{"formula": "glassy SiO2-TiO2-GeO2 (molar ratio 42:32:26)", "xc": "r²SCAN+rVV10", "remark": "a learned potential made the glass", "cv (harmonic, 100 K) [kJ/(kg K)]": 0.246, "cv (harmonic, 150 K) [kJ/(kg K)]": 0.375, "cv (harmonic, 200 K) [kJ/(kg K)]": 0.480, "cv (harmonic, 250 K) [kJ/(kg K)]": 0.564, "cv (harmonic, 300 K) [kJ/(kg K)]": 0.632, "cv (harmonic, 400 K) [kJ/(kg K)]": 0.731}
{"formula": "glassy Si0.53Ca0.47O1.19N0.23", "xc": "r²SCAN+rVV10", "remark": "a learned potential made the glass", "cv (harmonic, 500 K) [kJ/(kg K)]": 0.899, "cv (harmonic, 600 K) [kJ/(kg K)]": 0.944}
{"formula": "glassy Zr0.53Hf0.32Si0.15O1.04N0.64", "xc": "r²SCAN+rVV10", "remark": "a learned potential made the glass", "cv (harmonic, 100 K) [kJ/(kg K)]": 0.143, "cv (harmonic, 150 K) [kJ/(kg K)]": 0.219, "cv (harmonic, 200 K) [kJ/(kg K)]": 0.279, "cv (harmonic, 250 K) [kJ/(kg K)]": 0.326, "cv (harmonic, 300 K) [kJ/(kg K)]": 0.360, "cv (harmonic, 400 K) [kJ/(kg K)]": 0.406}
{"formula": "glassy HfO2-Al2O3-ZrO2 (molar ratio 66.7:11.1:22.2)", "xc": "r²SCAN+rVV10", "remark": "a learned potential made the glass", "cv (harmonic, 500 K) [kJ/(kg K)]": 0.397, "cv (harmonic, 600 K) [kJ/(kg K)]": 0.411}